Computed values

[PET-MAD-S 1.6+D3(BJ) (machine-learned potential)] BiSbTe₃ (space group Pmn2₁): volume = 34.3 Å³ per atom
[DFT (r2SCAN)] CsLaIn2Br6 (space group R3), neutral In vacancy (site 1 of 2), 30-atom cell (remark: doubtful): net spin moment of the cell = 1 μB
[DFT (LDA)] Co₂YGe₂ (100) (space group P4/nmm), 4.0 Å slab (remark: doubtful: it includes the strain energy of another functional's geometry): surface energy = 1.72 J/m²
[WC] In₃S₄ (space group Cmmm): density of states within about 0.4 eV of the Fermi level = 0.140 states/eV per atom
[DFT (PBEsol)] SnS₂ (110) (space group I4̄2d), 10.1 Å slab: surface energy = 0.59 J/m²
[DFT (PBEsol)] Pt₃Mo (space group P4/mmm), neutral vacant Pt site (VPt) (next to 12 Pt), in the molybdenum-rich limit, using a cell of 36 atoms: formation energy = 1.16 eV
[hybrid DFT (HSE06)] CaPdNiP2, (100) film, about 8 Å thick, with Sr for the outermost Ca: density of states within about 0.2 eV of the Fermi level = 0.291 states/eV per atom
[hybrid DFT (HSE06)] Ba3MgY3Se8 (space group R-3m), P substituting for Se (6-fold site), 1 in 16: density of states within about 0.4 eV of the Fermi level = 0.153 states/eV per atom
[DFT (r2SCAN)] TlIn3Sc4O8 (space group Pm) (remark: doubtful): hole mass (harmonic mean over directions) = 0.980 m_e
[MACE-MPA-0 (machine-learned potential)] Au₄Pd₂Ti (space group C2/m), Ti-site Sc (ScTi), 1 out of 4: substitution energy = -1.09 eV
[vdW-DF-cx] fcc Pd: density of states within about 0.4 eV of the Fermi level = 1.807 states/eV per atom
[DFT (LDA)] Rb2RhCo2S4 (space group Fmmm), (110) surface, 4.9 Å film (remark: doubtful: it includes the strain energy of another functional's geometry): surface energy = 1.00 J/m²